When In4GeO8 (C2/m) is calculated with r2SCANh, the calculated band gap is 2.5 eV.